Calculated properties

With transition-state theory on rev-vdW-DF2//r²SCAN+rVV10, we obtain for the reaction Mo(PhEt)2 → Mo(PhEt)* + PhEt* (Mo(PhEt)2 = bis(ethylbenzene)molybdenum) at a full inhibitor layer of butanal (bound by butanal → C4H7O* + ½ H2; 5.6 per nm²) on bare TiN(100) (1.78 nm² cell, gas at 10 Pa) (remark: not checked against measurements; a structure isn't fully relaxed; a surface atom is drawn up, over an unknown barrier; from a constrained structure, not a true saddle; its electronic state is in doubt; the final products' energy is unknown; the inhibitors move aside, over an unknown barrier; with estimated vibrations) a log10 of the net rate per site in s⁻¹, ignoring competing reactions (150 °C) of -94.1, a log10 of the net rate per site in s⁻¹, ignoring competing reactions (250 °C) of -76.5 and a log10 of the net rate per site in s⁻¹, ignoring competing reactions (350 °C) of -64.4.
With transition-state theory on rev-vdW-DF2//r²SCAN+rVV10, we obtain for the reaction Hf(NMe2)4 → C8H23HfN4* + H* (by C-H scission; Hf(NMe2)4 = tetrakis(dimethylamido)hafnium) at a full inhibitor layer of benzotriazole (bound by benzotriazole → C6H5N3*; 2.0 per nm²), less one molecule per cell, on bare W(110) (1.48 nm² cell, gas at 10 Pa) (remark: not checked against measurements; with estimated vibrations) a log10 of the net rate per site in s⁻¹, ignoring competing reactions (150 °C) of 4.1, a log10 of the net rate per site in s⁻¹, ignoring competing reactions (250 °C) of 4.1 and a log10 of the net rate per site in s⁻¹, ignoring competing reactions (350 °C) of 4.0.
Calculations on the reaction N-[C3H7Cl2Si]* + HfCp(NMe2)3 → N-Hf(C5H5)(NMe2)2* + [C3H7Cl2Si]NMe2 (HfCp(NMe2)3 = (cyclopentadienyl)tris(dimethylamido)hafnium) at a full inhibitor layer of trichloro(propyl)silane (bound by Si(nPr)Cl3 + H* → SiC3H7Cl2* + HCl; 2.6 per nm²), less one molecule per cell, on NH$_2$/NH-terminated amorphous Si$_3$N$_4$ (4.3 NH$_2$/nm², 4.3 NH/nm²) (surface cell area 1.16 nm², p = 10 Pa) with transition-state theory on HSE06-D3(BJ)//r²SCAN+rVV10 (remark: not checked against measurements; from a constrained structure, not a true saddle; its edge-sharing tetrahedra may be unusually reactive; one patch of a glass that a learned potential made; the final products' energy is unknown; the slab has a lower form; with estimated vibrations) yield a log10 of the net rate per site in s⁻¹, ignoring competing reactions (150 °C) of -45.5, a log10 of the net rate per site in s⁻¹, ignoring competing reactions (250 °C) of -38.1 and a log10 of the net rate per site in s⁻¹, ignoring competing reactions (350 °C) of -33.1.
Calculations on the reaction O-[C5H15N2Si]* + Ru(EtCp)2 → O-Ru(EtCp)* + [C5H15N2Si]EtCp (Ru(EtCp)2 = bis(ethylcyclopentadienyl)ruthenium) at a full inhibitor layer of tris(dimethylamino)(methyl)silane (bound by SiMe(NMe2)3 + H* → SiC5H15N2* + C2H7N; 1.4 per nm²), less one molecule per cell, on amorphous SiO$_2$ film surface with an areal OH density of 4.1/nm² (surface cell area 1.45 nm², p = 10 Pa) with transition-state theory on r²SCAN+rVV10 (remark: not checked against measurements; from a constrained structure, not a true saddle; one patch of a glass that a learned potential made; the final products' energy is unknown; the slab has a lower form; with estimated vibrations) yield a log10 of the net rate per site in s⁻¹, ignoring competing reactions (150 °C) of -50.2, a log10 of the net rate per site in s⁻¹, ignoring competing reactions (250 °C) of -40.9 and a log10 of the net rate per site in s⁻¹, ignoring competing reactions (350 °C) of -34.6.
Calculations on the reaction Hf(NMe2)4 → Hf(NMe2)3* + NMe2* (Hf(NMe2)4 = tetrakis(dimethylamido)hafnium) at a full inhibitor layer of 1-hexyne (bound by BuCCH → C6H9* + ½ H2; 6.3 per nm²), less one molecule per cell, on bare Ru(0001) surface (surface cell area 1.57 nm², p = 10 Pa) with transition-state theory on rev-vdW-DF2//r²SCAN+rVV10 (remark: not checked against measurements; from a constrained structure, not a true saddle; the final products' energy is unknown; with estimated vibrations) yield a log10 of the net rate per site in s⁻¹, ignoring competing reactions (150 °C) of -74.1, a log10 of the net rate per site in s⁻¹, ignoring competing reactions (250 °C) of -61.2 and a log10 of the net rate per site in s⁻¹, ignoring competing reactions (350 °C) of -52.4.
With transition-state theory on optB88-vdW//r²SCAN+rVV10, we obtain for the reaction HfI4 → HfI3* + I* on amorphous Ta$_2$O$_5$ film surface with an areal OH density of 4.7/nm² (surface cell area 1.27 nm², p = 10 Pa) (remark: r2SCAN+rVV10 missed its lab check on sticking probabilities; a lower path may exist; includes a surface proton's move; one patch of a glass that a learned potential made; the product can fall back, so it assumes a further step that takes 1 s; the saddle covers only part of the step; the slab has a lower form; with estimated vibrations) a log10 of the net rate per site in s⁻¹, ignoring competing reactions (150 °C) of -6.9, a log10 of the net rate per site in s⁻¹, ignoring competing reactions (250 °C) of -5.9, a log10 of the net rate per site in s⁻¹, ignoring competing reactions (350 °C) of -5.2 and a log10 of the net rate per site in s⁻¹, ignoring competing reactions (450 °C) of -4.7.
Calculations on the reaction [C11H19O2]* + HfCp(NMe2)3 → NMe2* + [C11H19O2]Hf(C5H5)(NMe2)2* (HfCp(NMe2)3 = (cyclopentadienyl)tris(dimethylamido)hafnium) at a full inhibitor layer of 2,2,6,6-tetramethyl-3,5-heptanedione (enol) (bound by Hthd + OH* → C11H19O2* + H2O; 1.7 per nm²), less one molecule per cell, on amorphous HfO$_2$ film surface with an areal OH density of 6.7/nm² (surface cell area 1.19 nm², p = 10 Pa) with transition-state theory on optB88-vdW//r²SCAN+rVV10 (remark: not checked against measurements; a product has no bond to the surface, and might desorb; from a constrained structure, not a true saddle; one patch of a glass that a learned potential made; with estimated vibrations) yield a log10 of the net rate per site in s⁻¹, ignoring competing reactions (150 °C) of -21.0, a log10 of the net rate per site in s⁻¹, ignoring competing reactions (250 °C) of -17.1 and a log10 of the net rate per site in s⁻¹, ignoring competing reactions (350 °C) of -15.0.
With transition-state theory on optB88-vdW//r²SCAN+rVV10, we obtain for the reaction Mo(CO)6 → Mo(CO)5* + CO at a full inhibitor layer of methanesulfonic acid (bound by MeSO3H + OH* → CH3SO3* + H2O; 3.6 per nm²), less one molecule per cell, on amorphous Al2O3 with 7.2 OH per nm² (1.11 nm² cell, gas at 10 Pa) (remark: not checked against measurements; from a constrained structure, not a true saddle; one patch of a glass that a learned potential made; the slab has a lower form; with estimated vibrations) a log10 of the net rate per site in s⁻¹, ignoring competing reactions (150 °C) of -11.6, a log10 of the net rate per site in s⁻¹, ignoring competing reactions (250 °C) of -9.3 and a log10 of the net rate per site in s⁻¹, ignoring competing reactions (350 °C) of -7.7.
With transition-state theory on rev-vdW-DF2//r²SCAN+rVV10, we obtain for the reaction SiCl4 → SiCl3* + Cl* on p(2×2) asymmetric-dimer structure of clean Si(100) (surface cell area 1.18 nm², p = 10 Pa) (remark: this method missed its lab check on sticking probabilities; a by-product's leaving isn't counted; a lower path may exist; the path was followed in a higher electronic state; with estimated vibrations) a log10 of the net rate per site in s⁻¹, ignoring competing reactions (150 °C) of 1.0, a log10 of the net rate per site in s⁻¹, ignoring competing reactions (250 °C) of 1.0, a log10 of the net rate per site in s⁻¹, ignoring competing reactions (350 °C) of 1.0 and a log10 of the net rate per site in s⁻¹, ignoring competing reactions (450 °C) of 1.0.
With transition-state theory on rev-vdW-DF2//r²SCAN+rVV10, we obtain for the reaction O-H* + MoO2Cl2 → O-MoO2Cl* + HCl at a full inhibitor layer of acetic acid (bound by AcOH + OH* → C2H3O2* + H2O; 4.1 per nm²), less one molecule per cell, on amorphous TiO$_2$ film surface with an areal OH density of 4.1/nm² (surface cell area 1.46 nm², p = 10 Pa) (remark: not checked against measurements; one patch of a glass that a learned potential made; with estimated vibrations) a log10 of the net rate per site in s⁻¹, ignoring competing reactions (250 °C) of 0.8, a log10 of the net rate per site in s⁻¹, ignoring competing reactions (400 °C) of 0.5 and a log10 of the net rate per site in s⁻¹, ignoring competing reactions (550 °C) of 0.3.
Calculations on the reaction [C5H14NSi]* + Ru(EtCp)2 → EtCp* + [C5H14NSi]Ru(EtCp)* (Ru(EtCp)2 = bis(ethylcyclopentadienyl)ruthenium) at a full inhibitor layer of (dimethylamino)trimethylsilane (bound by SiMe3(NMe2) → SiC5H14N* + ½ H2; 2.0 per nm²) on bare Mo(110) surface (surface cell area 1.54 nm², p = 10 Pa) with transition-state theory on r²SCAN+rVV10 (remark: not checked against measurements; from a constrained structure, not a true saddle; the final products' energy is unknown; with estimated vibrations) yield a log10 of the net rate per site in s⁻¹, ignoring competing reactions (150 °C) of -42.9, a log10 of the net rate per site in s⁻¹, ignoring competing reactions (250 °C) of -35.0 and a log10 of the net rate per site in s⁻¹, ignoring competing reactions (350 °C) of -29.6.
Calculations on the reaction AlMe2(OiPr) → C5H12AlO* + H* (by C-H scission; AlMe2(OiPr) = isopropoxodimethylaluminium) at a full inhibitor layer of butanethiol (bound by BuSH → C4H9S* + ½ H2; 6.1 per nm²), less one molecule per cell, on bare Cu(111) surface (surface cell area 1.48 nm², p = 10 Pa) with transition-state theory on rev-vdW-DF2//r²SCAN+rVV10 (remark: not checked against measurements; an unconfirmed saddle; assumes that the H is carried off; the inhibitors move aside, over an unknown barrier; with estimated vibrations) yield a log10 of the net rate per site in s⁻¹, ignoring competing reactions (150 °C) of -10.7, a log10 of the net rate per site in s⁻¹, ignoring competing reactions (250 °C) of -9.0 and a log10 of the net rate per site in s⁻¹, ignoring competing reactions (350 °C) of -7.7.